{"formula": "LiNbO3-type ZnGeO3", "sg": "R3c", "xc": "DFT (LDA)", "calculated band gap [eV]": 1.8}
{"formula": "Al5InAs6", "sg": "P-31m", "case": "uniaxial [1-100] strain of -3%", "xc": "HSE03", "calculated band gap [eV]": 0.0}
{"formula": "TiSnPtS6", "sg": "R3", "case": "at 2 GPa", "xc": "HSE06+D3(BJ)", "calculated band gap [eV]": 0.9}
{"formula": "C2H3CuClN", "sg": "P21/m", "xc": "DFT (LDA)", "calculated band gap [eV]": 2.7}
{"formula": "Li2MgPbSe4", "sg": "I-4", "xc": "DD-r2SCANH", "calculated band gap [eV]": 2.3}
{"formula": "YSc3O6", "sg": "R-3", "xc": "r2SCAN+D3(BJ)-ATM", "calculated band gap [eV]": 4.7}
{"formula": "Zr2TiRh", "sg": "P4/mmm", "xc": "AM05", "calculated band gap [eV]": 0.0}
{"formula": "SrAgZnGa", "sg": "R3m", "xc": "DFT (r2SCAN)", "calculated band gap [eV]": 0.0}
{"formula": "MoRh2", "sg": "Cmcm", "case": "lattice fixed to that of MoPd2", "xc": "HISS", "calculated band gap [eV]": 0.0, "measured": "unstrained MoRh2 (ε, hexagonal, P63/mmc): band gap = 0 eV (a metal, no gap)"}
{"formula": "In4AlN2As3", "sg": "R3m", "case": "on the lattice of Ga4AlN2As3", "xc": "WC", "calculated band gap [eV]": 0.0}
{"formula": "hafnium trisulphide (HfS3)", "sg": "P21/m", "xc": "optB88-vdW", "calculated band gap [eV]": 1.2, "measured": "optical gap = 1.95 eV (ZrSe3 type, diffuse reflectance spectroscopy)"}
{"formula": "Ir2ZnGe", "sg": "Fm-3m", "case": "lattice fixed to that of Ni2ZnGe", "xc": "rev-vdW-DF2", "calculated band gap [eV]": 0.0}
{"formula": "Ca4AuCu", "sg": "I422", "case": "-2% biaxial strain in the (001) plane", "xc": "hybrid DFT (HSE06)", "calculated band gap [eV]": 0.0}
{"formula": "LaBrI2", "sg": "P21/m", "xc": "DD-RSH-CAM+SOC", "calculated band gap [eV]": 3.8}
{"formula": "beta-dimagnesium silicide", "xc": "AK13", "calculated band gap [eV]": 1.2, "measured": "band gap = 0.77 eV (cubic)"}
{"formula": "ZnAl4Sb4S", "sg": "R3m", "case": "+3.38% [0001]/[1-100] shear strain", "xc": "hybrid DFT (HSE06)", "calculated band gap [eV]": 1.1}
{"formula": "CdScAsSe", "sg": "R3m", "xc": "PBEsol0", "calculated band gap [eV]": 3.1}
{"formula": "Li2HfIn3", "sg": "P4/mmm", "xc": "HISS", "calculated band gap [eV]": 0.0}
{"formula": "AuAgSn4", "sg": "P4/mmm", "xc": "hybrid DFT (HSE06)", "calculated band gap [eV]": 0.0}
{"formula": "CuAgCdSiS2Te2", "sg": "C2", "xc": "evGW0@r2SCAN", "calculated band gap [eV]": 1.0}
{"formula": "IrNiCuAl", "sg": "F-43m", "xc": "PBEsol+DMFT", "calculated band gap [eV]": 0.0}
{"formula": "CsCl-type AuMg", "xc": "HSE12", "calculated band gap [eV]": 0.0}
{"formula": "calcium difluoride (CaF2)", "sg": "Pnma", "xc": "optB88-vdW", "calculated band gap [eV]": 7.7, "measured": "CaF2 (Fm-3m): band gap = 12.1 eV"}
{"formula": "Y4MoAl3", "sg": "I4/mmm", "case": "lattice fixed to that of Sc4MoAl3", "xc": "HISS", "calculated band gap [eV]": 0.0}